formula  system  functional  remark  result
Si(100)-(2×1):F with one F on each dimer atom  etch step (*Si)2(*SiF)SiF + Cl(g) → (*Si)2SiClF + *SiF• (Cl• breaking the Si-Si dimer bond), in-plane supercell area: 1.18 nm2  HSE06-D3(BJ)//r2SCAN+rVV10  not checked against measurements; without the halogen atom's spin-orbit coupling  reaction energy with the separated reactants as the zero of energy -2.23 eV
N₂H₄* → 2 NH₂* on CO-precovered Mo(110) (7.1 CO/nm²)  periodic surface cell of 1.12 square nanometres  r2SCAN+rVV10//rev-vdW-DF2  not checked against measurements  Δ_rE for separately adsorbed species -2.21 eV
elementary step H₂* → 2H* on Ru(0001) with a Cl precoverage of 6.9 × 10¹⁴ atoms/cm²  periodic surface cell of 1.02 square nanometres  rev-vdW-DF2  not checked against measurements  Δ_rE for separately adsorbed species -0.53 eV
the reaction HCO* → CH* + O* on Al/Cu-terminated η2-CuAl(001) (axes b < c < a)  -  r2SCAN+rVV10//rev-vdW-DF2  not checked against measurements  Δ_rE for separately adsorbed species -1.02 eV
reaction Al(N(CH3)2)3* + ZrCp2Cl2* → Al(N(CH3)2)3Cl* + ZrCp2Cl* on Al-terminated D023-ZrAl3(110)  -  optB88-vdW//rev-vdW-DF2  this method puts whole depositions too far uphill  Δ_rE for separately adsorbed species -0.18 eV
surface reaction cyclo[CH(O)CHCHCHCH](ads) → Cp(ads) + O(ads) on Pt(111)  -  r2SCAN+rVV10//rev-vdW-DF2  not checked against measurements  Δ_rE for separately adsorbed species -0.33 eV
surface step CH₂C(O)CHCC* + O* → CHC(O)CHCC* + OH* on the (100) face of rhodium  -  r2SCAN+rVV10//rev-vdW-DF2  not checked against measurements  Δ_rE for separately adsorbed species 0.36 eV
Langmuir–Hinshelwood step Al(N(CH₃)₂)2* + NiCl₂* → Al(N(CH₃)₂)2Cl* + NiCl* on the Al-terminated NiAl(100) slab  -  rev-vdW-DF2  this method puts whole depositions too far uphill  Δ_rE for separately adsorbed species -0.32 eV
the reaction SiH2I2* → SiHI2* + H* on Ni-terminated δ-Ni2Si(100) (axes b < a < c) precovered with 5.7 I per nm²  1.05 nm² cell  RPBE//rev-vdW-DF2  not checked against measurements; an adsorbed state may be short-lived  Δ_rE for separately adsorbed species -0.21 eV
reaction Ta((CH3)3CN)(N(CH3)2)2N* + H* → Ta((CH3)3CN)(N(CH3)2)N* + HN(CH3)2* on N-terminated ε-TaN(10-11)  -  optB88-vdW//rev-vdW-DF2  this method puts whole depositions too far uphill  Δ_rE for separately adsorbed species 0.07 eV
SiI₃N(CH₃)₂* → N(CH₃)₂* + SiI₃* on Si/Ti-terminated Ti₅Si₃(0001)  -  RPBE//rev-vdW-DF2  not checked against measurements; the program warned about an electronic state  Δ_rE for separately adsorbed species -2.22 eV
surface step NiHCl* + H* → NiCl* + H₂* on the (111) face of nickel  -  r2SCAN+rVV10//rev-vdW-DF2  this method puts whole depositions too far uphill  Δ_rE for separately adsorbed species 1.06 eV